DFT results

Formula  Symmetry  Case  Theory  Remark  Calculated band gap [eV]  observed
Cd₅Sn₃Se₈  R3̄m, rhombohedral  ε_biax = -1.5% in the (0001) plane  r2SCAN+SOC  -  0.00  -
NaPt2Se3  R-3m  -  DFT-LDA  -  0.45  -
VCu2  Cmcm  on the lattice of VAu2  hybrid DFT (HSE06)  doubtful: the cell isn't fully relaxed  0.00  -
MgCdGe₂Bi₄  I4̄, tetragonal  -  DFT-LDA  -  0.00  -
Hg₃Zn₄Se₇  R3, rhombohedral  -  DFT (r2SCAN)  -  0.62  -
GaAlPSb  Pmm2, orthorhombic  ε_biax = +2% in the (010) plane  DFT (r2SCAN)  -  0.25  -
GaAlB₂AsP₃  Pm, monoclinic  -  HLE17  -  1.38  -
Pb₂TeBr₂  C2/m, monoclinic  -  DD-r2SCANH  -  2.57  -
Cs₄AuCuAs₂  C2/m, monoclinic  -  EV93  -  1.17  -
CaYIr₂Ga  Imm2, orthorhombic  applied [001]–[100] shear of +4.5%  HISS  -  0.00  -
ZnSc2SeS3  Cm  -  DFT (r2SCAN)  -  2.54  -
TiIr₅  Cmmm, orthorhombic  -  HSE03  -  0.00  -
BaGa  R3̄m, rhombohedral  -1.5% uniaxial strain parallel to [112̄0]  DFT (PBEsol)  -  0.00  -
Sc2CuAgSn2S6  Cm  +1% uniaxial strain along [100]  DFT (r2SCAN)  -  1.07  -
Mg₂STe  P3m1, trigonal  ε_biax = +2.25% in the (0001) plane  DFT (r2SCAN)  -  2.23  -
alpha-PbO₂  -  -1% uniaxial strain parallel to [100]  vdW-DF3-opt2  -  0.00  unstrained PbO2 (β, P42/mnm): optical gap 1.7 eV